Simulation summary

Calculations on an atomically thin sheet of TaMoS₄ with r2SCAN yield an electron work function of 6.1 eV.

Calculations on zincospiroffite (Zn₂Te₃O₈) with PBEsol (remark: doubtful) yield a hole effective mass (harmonic mean over directions) of 4.466 m₀.

Calculations on orthorhombic Na₂FeInF₇ (Imma) with PBE+U yield a maximum site-projected spin moment of 3.770 Bohr magnetons.

With PET-OMat-S (machine-learned potential), we obtain for monoclinic Fe₂PtNi (P2/m) (+1.5% biaxial strain in the (001) plane) an average volume per atom of 13 Å3/atom.

With PBEsol, we obtain for monoclinic Zr₃CN₂ (C2/m) a DOS within ~0.4 eV of EF of 0.271 states/eV per atom and a relative energy vs. the C2/m ordering with 50% heteroatomic pairs of -2.844 meV per atom.

With PBEsol, we obtain for LiBi (P4/mmm) (+2.4% uniaxial strain along [100]) (remark: doubtful: the k-mesh, or the interpolation on it, may be too coarse) a lowest q = 0 optical phonon frequency ν_opt (minus sign if imaginary) of 184.4 1/cm.

Calculations on an atomically thin sheet of ZrS₂ (+1.5% uniaxial strain along a shortest lattice vector, other dimensions held) with WC yield a strain energy Es of 2.158 meV per atom and a uniaxial stress (tension positive) of 1.175 N/m.

Calculations on rhombohedral Co₂Pd₂Mn (R3m) with PBEsol yield a ΔEf of 0.1 eV/atom.